Computed values

## rhombohedral CsICl₆ (space group R-3m), neutral Li at an interstitial site (Liᵢ), supercell size: 32 atoms
r2SCAN+rVV10 results
remark: doubtful: the cell's symmetry or starting geometry may have kept it from a lower structure
net magnetic moment of the simulation cell (spin only): 1 Bohr magnetons
largest local spin magnetic moment μ_spin: 0.157 Bohr magnetons

## monoclinic KGeCl₃ (space group P2₁/m), In on the Ge site (In_Ge), 1 out of 6
r²SCAN results
net magnetic moment of the simulation cell (spin only): 1 Bohr magnetons
largest local spin magnetic moment μ_spin: 0.258 Bohr magnetons

## MoWS₂Se₂, N on the S site (N_S) (next to 2 Mo and 1 W) in a sheet, 1 out of 12
vdW-DF-cx results
net magnetic moment of the simulation cell (spin only): 0.998 Bohr magnetons
largest local spin magnetic moment μ_spin: 0.225 Bohr magnetons

## rhombohedral TiTlCs₂Cl₆ (space group R-3), neutral Cs monovacancy (V_Cs), supercell size: 30 atoms
r²SCAN results
net magnetic moment of the simulation cell (spin only): 2 Bohr magnetons

## monoclinic MgP₄ (space group P2₁/c), Sn on the P site (Sn_P) (4-fold site), 1 out of 32
PBEsol results
net magnetic moment of the simulation cell (spin only): 0.926 Bohr magnetons
largest local spin magnetic moment μ_spin: 0.150 Bohr magnetons

## trigonal Pt₄TiSe₅Te₅ (space group P3m1), S on the Te site (S_Te) (site 2 of 5), 1 out of 15
HSEsol results
net magnetic moment of the simulation cell (spin only): 0.077 Bohr magnetons
largest local spin magnetic moment μ_spin: 0.044 Bohr magnetons

## ZrSHBr, neutral Zr vacancy in a sheet, 48-atom cell
PBEsol results
net magnetic moment of the simulation cell (spin only): 2 Bohr magnetons
largest local spin magnetic moment μ_spin: 0.103 Bohr magnetons

## gamma-MnP₄, Ru on the Mn site (Ru_Mn) (site 2 of 2), 1 out of 8
r²SCAN results
net magnetic moment of the simulation cell (spin only): 1 Bohr magnetons
largest local spin magnetic moment μ_spin: 0.874 Bohr magnetons

## trigonal ordered GaSe₀.₆₂₅S₀.₃₇₅ (space group P3m1), Si on the Ga site (Si_Ga) (site 3 of 8), Si doping level: 4.17%
r2SCAN+D3(BJ) results
remark: doubtful
net magnetic moment of the simulation cell (spin only): 0.000 Bohr magnetons
largest local spin magnetic moment μ_spin: 0.000 Bohr magnetons

## Na2TaBiO6 (space group R3), Ge substituting for Bi, 1 in 4
r²SCAN results
net magnetic moment of the simulation cell (spin only): 1 Bohr magnetons
largest local spin magnetic moment μ_spin: 0.112 Bohr magnetons

## rhombohedral Al₄CdSb₄S (space group R3m), Se on the Sb site (Se_Sb) (site 3 of 4), 1 out of 16
r²SCAN results
remark: doubtful: the moment doesn't fit the electron count, so bands are partly filled on this k-mesh
net magnetic moment of the simulation cell (spin only): 0.557 Bohr magnetons
largest local spin magnetic moment μ_spin: 0.034 Bohr magnetons

## tetragonal SnCoK₂O₄ (space group I-4), neutral Sn monovacancy (V_Sn), supercell size: 32 atoms
PBEsol results
net magnetic moment of the simulation cell (spin only): 16 Bohr magnetons
largest local spin magnetic moment μ_spin: 2.725 Bohr magnetons

## Ga2Al3PAs4 (space group Imm2), neutral Al-on-As antisite (site 2 of 4), 30-atom cell
LDA results
remark: doubtful
net magnetic moment of the simulation cell (spin only): 0.081 Bohr magnetons

## cubic Fe₅La₃O₁₂ (space group Ia-3d), Sr on the La site (Sr_La), 1 out of 12
r²SCAN results
net magnetic moment of the simulation cell (spin only): 99 Bohr magnetons
largest local spin magnetic moment μ_spin: 4.115 Bohr magnetons

## monoclinic Ag₃RuCa₂O₆ (space group C2/m), Zn on the Ag site (Zn_Ag) (3-fold site), 1 out of 9
r²SCAN results
remark: not the ground state
net magnetic moment of the simulation cell (spin only): 8 Bohr magnetons
largest local spin magnetic moment μ_spin: 1.720 Bohr magnetons

## MnZn2O3 (space group Cc), neutral Mn vacancy, 36-atom cell
PBEsol results
remark: doubtful: it relaxed to a cell whose proportions differ from the given one's by over 8%
net magnetic moment of the simulation cell (spin only): 3.001 Bohr magnetons
largest local spin magnetic moment μ_spin: 3.857 Bohr magnetons

## rhombohedral PdSrF₆ (space group R-3), neutral Sr self-interstitial (Srᵢ), supercell size: 32 atoms
PBEsol results
net magnetic moment of the simulation cell (spin only): 2 Bohr magnetons
largest local spin magnetic moment μ_spin: 1.142 Bohr magnetons

## L12 Pt₃Co, Be on the Co site (Be_Co), 1 out of 8
r²SCAN results
remark: doubtful
net magnetic moment of the simulation cell (spin only): 19.63 Bohr magnetons

## rhombohedral BiAgLi₂Cl₆ (space group R3), neutral Li self-interstitial (Liᵢ), supercell size: 30 atoms
r²SCAN results
net magnetic moment of the simulation cell (spin only): 1 Bohr magnetons
largest local spin magnetic moment μ_spin: 0.397 Bohr magnetons

## Nb3Co3GeSi2 (space group P-6), Ga substituting for Si (next to 3 Co and 6 Nb), 25% Ga
PBEsol results
net magnetic moment of the simulation cell (spin only): 2.2 Bohr magnetons
largest local spin magnetic moment μ_spin: 0.372 Bohr magnetons

## MoSTe, Sb on the Mo site (Sb_Mo) (8-fold site) in a sheet, 1 out of 12
HSE06 results
net magnetic moment of the simulation cell (spin only): 1 Bohr magnetons
largest local spin magnetic moment μ_spin: 0.313 Bohr magnetons

## TiBiSe2 (space group P-6m2), neutral Bi vacancy, 36-atom cell
GAM results
remark: doubtful
net magnetic moment of the simulation cell (spin only): 6.95 Bohr magnetons

## cubic HfMg₂O₄ (space group Fd-3m), neutral Mg monovacancy (V_Mg), supercell size: 28 atoms
r2SCAN+SOC results
net magnetic moment of the simulation cell (spin only): 1.997 Bohr magnetons
largest local spin magnetic moment μ_spin: 0.364 Bohr magnetons
maximum absolute local orbital moment: 0.003 Bohr magnetons

## huanzalaite (WMgO₄), As on the O site (As_O) (next to 1 W), 1 out of 16
MS0 results
net magnetic moment of the simulation cell (spin only): 1 Bohr magnetons
largest local spin magnetic moment μ_spin: 0.587 Bohr magnetons